At the rev-vdW-DF2 level, the transformation of surface-bound Mo(NH)F5 into surface-bound Mo(HF)NF4 on the Mo/N-terminated (001) facet of β-phase Mo2N (remark: a lower path, on which other bonds change too, may exist) shows a N-H bond length in the transition state (breaking bond) of 1.34 Å, a length of the forming F-H bond in the transition state of 1.14 Å, an abs(ν_imag) at the TS, rigid slab of 806 cm^-1, a net atomic Bader charges summed over the adsorbate in the transition state of -1.67 e and a ZPE correction to the forward barrier of -0.13 eV. At the HSE06 on r2SCAN+rVV10 geometries level, a slab model of the orthorhombic Pca21 HfO2 (111) surface (free-standing, 4 cation layers) (bare slab, polar direction along c) (remark: not checked against measurements; includes the effect of the field from its faces' net charge) shows a slab energy in excess of the bulk crystal divided by the total area of both surfaces of 1.319 J m⁻² and a relative energy ΔE referenced to monoclinic P21/c bulk of 534.8 meV per cation. At the HSE level, Mo-site Fe in free-standing 2H-MoSe2 single layer (remark: a hybrid suits the metal reservoir poorly; not checked against measurements) shows a neutral-defect formation energy versus bcc Fe and bcc Mo of 3.28 eV. At the r2SCAN+rVV10 level, the reaction MoCl5 → MoCl4* + Cl* at a full inhibitor layer of bis(dimethylamino)dimethylsilane (bound by SiMe2(NMe2)2 → SiC4H12N* + C2H6N*; 1.1 per nm²), less one molecule per cell, on clean (100)-oriented TiN surface (supercell area of 1.78 nm²) (remark: not checked against measurements) shows a TS energy relative to separated reactants of -5.95 eV, a transition-state energy relative to the adsorbed state of 0.87 eV, a transition-state energy difference between the inhibited and uninhibited surfaces (inhibited − uninhibited, each at its best site) of -0.32 eV and a reaction energy with the products still adsorbed, referenced to the separated reactants of -7.03 eV. At the r2SCAN + T-matrix and Boltzmann transport level, a vacancy on Sb's site in AlSb (space group F-43m) (charge +3, no free-carrier scattering, 1e20 defects/cm³) (remark: this method missed its lab check on dopants that give free carriers; the defect's scattering is probably a little low; a lower structure may have been missed; this charge state may not be the stable one) shows a mean defect-induced phonon scattering rate at 0.5 THz of 0.70 ns⁻¹, a mean defect-induced phonon scattering rate at 1 THz of 14 ns⁻¹, a mean defect-induced phonon scattering rate at 1.5 THz of 140 ns⁻¹, a mean defect-induced phonon scattering rate at 2 THz of 130 ns⁻¹ and a mean defect-induced phonon scattering rate at 3 THz of 110 ns⁻¹. According to r2SCAN-D4/SMD//B3LYP-D4 with no outer waters, the ligand-exchange equilibrium [Sn(OH)4(H2O)2] + HF ⇌ [SnF(OH)3(H2O)2] + H2O in water (remark: not checked against measurements, and ωB97M-V/SMD's mean absolute error on binding constants is 8.1 log units) has a log_10 K (25 °C) of 8.8. At the r²SCAN level, magnesium-substituted zincblende Al0.75Sc0.25N with a cation-site dopant fraction of 12.5% balanced by vacancies at 4.17% of the nitrogen positions (0 GPa, Al30Sc12Mg6N46 quasirandom supercell, single configuration) (remark: the same calculation in HSE06 missed its lab check) shows a calculated band gap (counting any defect levels) of 1.48 eV. According to rev-vdW-DF2, the reaction Ni(tmeda)Cl2* → NiCl2* + tmeda* on Ni-terminated δ-Ni2Si(100) (axes b < a < c) (tmeda: tetramethylethylenediamine) (remark: this method puts whole depositions too far uphill) has a ΔE of reaction with adsorbates at infinite separation of -1.69 eV. According to r2SCAN-D4//ωB97X-D3(BJ), the gas-phase dissociation Ga(allyl)Me → GaMe + allyl (remark: not checked against measurements) has a bond dissociation energy D_0 of 0.80 eV. At the one-shot HSE06 on r2SCAN+rVV10 orbitals and geometries level, an isolated slab with 12 metal-atom layers built from bulk P21/c Hf0.5Zr0.5O2 in the (011) orientation (alternating Hf/Zr atomic layers, clean surfaces) (remark: this method missed its lab check; the k-mesh can miss a band edge) shows an E_vac − E_VBM(bulk) averaged over both surfaces of 7.04 eV. At the r2SCAN on HSE06 geometries level, a Sn substitutional on In complexed with a Zn-on-Ga antisite in indium gallium zinc oxide (InGaZnO4) (space group P2/m, #10) (Ga and Zn ordered in rows, charge +1, spin 1/2, on the In site with 6 O at a mean 2.19 Å, about Cs symmetry, nucleus: O with 1 Ga at 1.94 Å and 2 Zn at 2.06 to 2.07 Å, with the most spin) shows a nuclear quadrupole coupling constant of ¹⁷O of -8.02 MHz and a ∫(ρ↑ − ρ↓) dV over the atom's Voronoi cell of 0.588 electrons. According to rev-vdW-DF2//r2SCAN+rVV10, the reaction O(surface) + Cl2(g) → 2 Cl(surface) + 1/2 O2(g) on SnO2(110) (rutile, initially clean) following 1:2 O-to-Cl exchange of 3.1 O/nm² (cell area 1.29 nm²) (remark: not checked against measurements; sensitive to the slab's thickness) has a cumulative average reaction energy up to this coverage, starting from zero of -1.09 eV. At the r2SCAN with semicore states level, a Zn atom (bonded to 4 O at 1.92 to 2.11 Å) in amorphous In-Ga-Zn oxide (In:Ga:Zn = 2:1:1) (defect-free, quenched sample 7) (remark: such values missed their lab check; a learned potential made the glass) shows a ⁶⁷Zn NQCC (C_Q) of 22.8 MHz. At the r2SCAN-D4/SMD//B3LYP-D4 level, the aqueous cleavage of the Si-N bond of Si(NH2)-NH at a corner of the cage Si4(NH)6, whose other corners bear H (a cluster model of silicon nitride) by acid hydrolysis with H3O⁺ (explicit solvation by 3 further H2O, 1 mol dm⁻³ etchant, by an associative mechanism) (remark: this method missed its lab check) shows a ΔG of the reactant complex vs. separated reactants (25 °C) of -20.4 kJ mol⁻¹, a relative Gibbs energy of TS1 (Si-O formation, 25 °C, separated reactants taken as zero) of -3.8 kJ mol⁻¹, a ΔG(INT) vs. separated reactants (adduct, 25 °C) of -19.9 kJ mol⁻¹, a ΔG of TS2 vs. separated reactants (Si–N cleavage, 25 °C) of -16.1 kJ mol⁻¹ and a relative Gibbs energy of the post-reaction complex (25 °C, separated reactants as zero) of -155.5 kJ mol⁻¹. According to optB88-vdW//rev-vdW-DF2, the elementary step MoCl5(ads) + H(ads) → MoCl4(ads) + HCl(ads) on tetragonal MoSi2(112) with Si termination (remark: this method puts whole depositions too far uphill) has a ΔE of reaction with adsorbates at infinite separation of 1.21 eV. According to LDA, perovskite BiAlO3 (stress-free, space group R3c, pseudocubic axes a ≤ b ≤ c) (remark: not checked against measurements) has an average a-axis polar displacement of aluminum atoms of 0.077 Å, a mean Al polar displacement along the b axis of 0.077 Å and a mean polar off-centring of aluminum along the c axis of 0.077 Å. At the r2SCAN on HSE06 geometries level, a Fe substitutional on Ga complexed with a vacant Ga site in gallium mononitride (GaN) (charge -2, spin 3, about C1 symmetry, nucleus: Ga with 4 N at 1.86 to 1.98 Å, 3.13 Å from the atom with the most spin, mean of 2 alike) (remark: the isotropic part lacks core polarization; in a test radical the isotropic part was over 25% off the all-electron value) shows an isotropic hf interaction constant a of ⁶⁹Ga of 15.7 MHz and an axial hyperfine coupling constant b of ⁶⁹Ga (with A∥ = a + 2b) of 1.53 MHz. At the HSE06 ΔSCF on r2SCAN geometries level, a Zn atom (neighbours O at 1.89, 2.03 and 2.08 Å; H at 1.63 Å; nearest metal Ga at 2.99 Å; 1.63 Å from the defect) at an O vacancy holding two H (charge 0; as two H on metals; the missing O was bonded to 1 In, 1 Ga and 2 Zn; nearest metals Zn at 1.9 Å, Ga at 1.9 Å, Zn at 2.2 Å, In at 2.8 Å and Ga at 3.4 Å) in amorphous oxide with a metal composition of In:Ga:Zn = 3:1:2 (remark: not checked against measurements; a learned potential made the glass) shows a Zn 2p XPS binding energy shift vs. the mean over Zn atoms in the defect-free film of -0.05 eV. According to rev-vdW-DF2, the reaction Al(iPr-amd)Cl2* → Al(iPr-amd)Cl* + Cl* on Al/Ni-terminated NiAl(110) (iPr-amd: N,N'-diisopropylacetamidinate) (remark: this method puts whole depositions too far uphill) has a ΔE of reaction with adsorbates at infinite separation of -0.03 eV. According to r2SCAN-D4//ωB97X-D3(BJ), the gas-phase silylation RhCp(CO)2 + SiH4 → Rh(SiH3)(CO)2 + CpH (remark: not checked against measurements; a lower saddle may exist) has a 298 K enthalpy of the transition structure for elementary step 1 of 2 on the singlet PES relative to infinitely separated reactants of 121.7 kJ mol⁻¹. At the r²SCAN level, R3m InGaZnO4 with 11.1% of the Ga atoms replaced by W (1.4×10²¹ cm⁻³) (crystalline, Ga and Zn in distinct layers, ordered neutral dopants, lattice constants fixed at pristine r2SCAN values, dopant site symmetry m, SOC neglected) (remark: not checked against measurements; another form is close in energy, and other methods may prefer it) shows a ratio of doped to pristine band group velocity at the Fermi level, with supercell folding corrected for of 0.97, a spectral weight of the band crossing EF after unfolding of 94 %, a W band character at EF of 3.6 % and a site-projected band weight at the Fermi surface (replaced atom, before doping) of 1.8 %. At the r2SCAN+rVV10 level, antipolar orthorhombic (Pbca) Hf0.5Zr0.5O2 with Gd on 6.25% of the cation sites and compensating vacancies on 1.56% of the O sites (clamped to the polar phase's (111) plane at +3% biaxial strain, in its own lowest orientation, one quasi-random Hf15Zr15Gd2O63 cell) shows an average QTAIM atomic charge of Gd of 2.22 e, an average QTAIM atomic charge of Hf of 2.73 e, an average QTAIM atomic charge of Zr of 2.68 e and an average QTAIM atomic charge of O of -1.36 e. According to r2SCAN + SOC, CoSn-type RhPb (structure optimized with r2SCAN) has a G/A (ballistic) across (0001) of 0.837 ×10¹⁵ S/m², a G/A (ballistic) across (10-10) of 0.216 ×10¹⁵ S/m², a G/A (ballistic) across (11-20) of 0.220 ×10¹⁵ S/m² and a G/A (ballistic) across (10-11) of 0.635 ×10¹⁵ S/m². According to GGA-PBEsol, the close-packed B-type step (triangular microfacet) on the (111) surface of scandium trialuminide (Al3Sc) (L12 structure, unreconstructed, one layer high, from the vicinal (332) surface with terraces 13.3 Å wide, second lowest-energy edge termination in PBEsol at midway chemical potentials, whose least coordinated atom is Sc with 7 neighbours, with 0.33 more Sc atoms per period than the crystal and its terraces would have) has a decrease in step formation energy per step period upon structural relaxation of 9 meV, a broken-bond count per step-edge repeat length (terrace contribution subtracted, neighbour cut-off 3.46 Å) of 4, a periodicity L along the step direction of 5.76 Å and a step height of 2.35 Å.